Calculated properties

Calculations on the reaction Co(tmeda)Cl2* → Co(CH3N(CH2)CH2CH2N(CH3)CH3)Cl2* + H* on Co/Si-terminated CoSi(100) precovered with 6.4 Cl per nm² (1.56 nm² cell, tmeda: tetramethylethylenediamine) with rev-vdW-DF2 (remark: this method missed its lab check on clean surfaces' barriers; the barrier may be too low, as DFT didn't follow the whole path; the clean surface was searched harder than the layer; it binds differently on the clean surface) yield a transition-state energy relative to that on the clean surface, both referenced to the gas phase of 2.54 eV.
With RPBE//rev-vdW-DF2, we obtain for the reaction SiH2Cl2* → SiH2Cl* + Cl* on Si-terminated CoSi2(111) precovered with 5.4 Co per nm² (1.12 nm² cell) (remark: the barrier may be far too high, as the path may not begin at the reactant's lowest pose; the program warned about an electronic state; the clean surface was searched harder than the layer; it binds differently on the clean surface) a transition-state energy relative to that on the clean surface, both referenced to the gas phase of -0.82 eV.